When orthorhombic In<sub>8</sub>SiO<sub>14</sub> (Pmc2<sub>1</sub>) is calculated with r2SCAN, the calculated E<sub>gap</sub> is 1.68 eV. When AlSe (P63/mmc) is calculated with r2SCAN, the volumetric mass density is 3.38 g/cc, the E<sub>compound</sub> − E<sub>competing</sub> phases is 3 meV/atom and the cohesion energy is 3.91 eV atom⁻¹. We ran r2SCAN on orthorhombic Ag<sub>2</sub>ZnAl intermetallic (Pmm2) and found that its E<sub>f</sub> is -0.02 eV atom⁻¹. We ran r2SCAN+rVV10 on tetragonal sodium tin selenide NaSn<sub>4</sub>Se<sub>5</sub> (I4/m) and found that its shear modulus μ is 23 GPa and its E-modulus is 61 GPa. We ran r2SCAN on the (013) surface of orthorhombic barium zinc sulfide Ba<sub>2</sub>ZnS<sub>3</sub> (Pnma) and found that its valence band maximum below the vacuum level is 4.62 eV. We ran r2SCAN+U on tetragonal magnesium chromium vanadium oxide Mg<sub>30</sub>CrVO<sub>32</sub> (P4/mmm) (remark: the magnetic order is undecided) and found that its max. atomic moment is 3.17 μ_B, its saturation magnetization is 0.02 T and its ferromagnetic stabilization energy relative to the lowest competing magnetic order is -2 meV per magnetic atom. When monoclinic lithium lanthanum titanium oxide LiLa<sub>3</sub>Ti<sub>4</sub>O<sub>12</sub> (Cm) is calculated with r2SCAN+rVV10, the B<sub>0</sub> is 185 GPa. When orthorhombic Y<sub>3</sub>GeSe<sub>2</sub> (Immm) is calculated with r2SCAN, the r2SCAN square-wire resistivity ρ (w = 8 nm, T = 300 K, any SOC correction included) is 33.0 μΩ cm, the electron Drude lifetime τ<sub>D</sub> at T = 300 K from r2SCAN, with spin–orbit correction if any is 15.0 fs, the phonon contribution to the resistivity at 77 K from Ziman's formula with the r2SCAN functional and any spin-orbit coupling (SOC) correction is 3.00 μΩ cm, the ħω_p (r²SCAN) is 4.04 eV, the d ln ρ<sub>e</sub>-ph/dT at T = 300 K (r2SCAN, SOC-corrected where applicable) is 0.362 % per K and the resistivity anisotropy ρ<sub>max</sub>/ρ<sub>min</sub> (r2SCAN, with any spin-orbit correction) is 1.23. When hexagonal scandium nickel silicide Sc<sub>6</sub>Ni<sub>2</sub>Si (P-62m) is calculated with r2SCAN, the second-highest principal plasma energy divided by the highest is 1, the integrated solar absorptance A<sub>sol</sub> of an optically flat surface is 45 %, the daylight transmittance at a film thickness of 10 nm is 31 %, the Q<sub>LSP</sub> (−ε′/ε″) at 633 nm is 0.00, the reflectance R at λ = 633 nm is 48 % and the reflectance difference between polarizations at 633 nm is 8 points. We ran Meep, on r2SCAN+U with the gap of HSE06 on orthorhombic copper magnesium oxide CuMg<sub>2</sub>O<sub>3</sub> (Immm) and found that its WGP extinction ratio at 248 nm is 4.1 dB and its wire-grid polarizer transmittance at 248 nm is 49 %. We ran r2SCAN on triclinic CaAl<sub>2</sub>Si<sub>6</sub>O<sub>16</sub> (P1) and found that its static dielectric constant is 4.8. Measurements on PtTe2 (P-3m1) find a density of 10.16 g/cm³ (moncheite). When moncheite (platinum ditelluride) is calculated with vdW-DF3-opt2, the volumetric mass density is 9.98 g/cc, the E<sub>compound</sub> − E<sub>competing</sub> phases is -74 meV/atom and the density of states at the Fermi energy is 0.46 per eV per atom. We ran PBEsol on the (100) surface of cubic holmium erbium sulfide Ho<sub>6</sub>ErS<sub>8</sub> (Fm-3m) and found that its surface energy σ is 0.71 J m⁻². We ran r2SCAN+DMFT at 600 K with a fixed double counting, paramagnetic, with an assumed rate for phonons on trigonal diiron silicide (P-3m1) and found that its DMFT resistivity at 600 K is 197 μΩ cm and its DMFT Seebeck coefficient at 600 K is -24.4 μV K⁻¹. When monoclinic Tb(SH)S (P2<sub>1</sub>/m) is calculated with r2SCAN, the volumetric mass density is 4.82 g/cc and the E<sub>compound</sub> − E<sub>competing</sub> phases is 0 meV/atom. When Ta8Co (I4/mmm) is calculated with r2SCAN+rVV10, the ω<sub>p</sub>,a is 4.27 eV, the plasma frequency along the b axis is 4.27 eV, the ω<sub>p</sub>,c is 6.20 eV and the maximum plasma frequency over all directions is 6.20 eV.